crystal, symmetry, system, theory, remark, result
PdF4 (palladium(IV) fluoride), -, "Pt_Pd center in a sheet, 1 out of 4", DFT-HSE06, -, calculated gap between the highest occupied and lowest unoccupied levels 0.843 eV
AlB2N3, Pm, "neutral N_i center, 48-atom simulation cell", DSH, -, calculated gap between the highest occupied and lowest unoccupied levels 3.817 eV; total magnetization of the cell 1 μB; largest single-site spin moment (m_max) 0.448 μB
FeH2O5P, C2/c, "N_O center (next to 2 H), N doping level: 5%", TASK, not the ground state, calculated gap between the highest occupied and lowest unoccupied levels 0.453 eV
two-layer pseudowollastonite (CaSiO3), C2/c, "Pt substituting for Si (site 1 of 2), 1 in 6", DD-PBE0, -, calculated gap between the highest occupied and lowest unoccupied levels 3.627 eV; total magnetization of the cell 2 μB; largest single-site spin moment (m_max) 0.936 μB
As4Ga6PSb, Pmm2, "neutral Sb_Ga center (site 3 of 6), 24-atom simulation cell", DFT-r2SCAN, -, calculated gap between the highest occupied and lowest unoccupied levels 0.000 eV
alpha-cristobalite germanium oxide, -, "Ag_Ge center, 1 out of 8", DD-PBE0, -, calculated gap between the highest occupied and lowest unoccupied levels 2.329 eV; total magnetization of the cell 1 μB; largest single-site spin moment (m_max) 0.416 μB
Cr5Se8Tl, P-1, "Ni_Cr center (site 1 of 3), 1 out of 10", DFT-r2SCAN, -, calculated gap between the highest occupied and lowest unoccupied levels 0.109 eV
AsGa6InSb6, P1, "neutral v_Sb center (site 2 of 6), 42-atom simulation cell", SOGGA, -, calculated gap between the highest occupied and lowest unoccupied levels 0.000 eV
Br6PoRb2, Fm-3m, "Sb_Po center, 1 out of 4", DD-RSH-CAM, -, calculated gap between the highest occupied and lowest unoccupied levels 1.691 eV; total magnetization of the cell 1 μB; largest single-site spin moment (m_max) 0.210 μB
Na2Te3Mo3O16, C2, "neutral Li interstitial, 24-atom cell", DD-RSH-CAM, -, calculated gap between the highest occupied and lowest unoccupied levels 2.415 eV; total magnetization of the cell 1 μB
Fe4TiSi3, P4/mmm, "neutral Si vacancy (site 3 of 3), 32-atom cell", DFT-r2SCAN, -, calculated gap between the highest occupied and lowest unoccupied levels 0.000 eV
AlAsIn2Sb2, Pm, "neutral Sb_In center (site 4 of 4), 24-atom simulation cell", DFT-r2SCAN, -, calculated gap between the highest occupied and lowest unoccupied levels 0.000 eV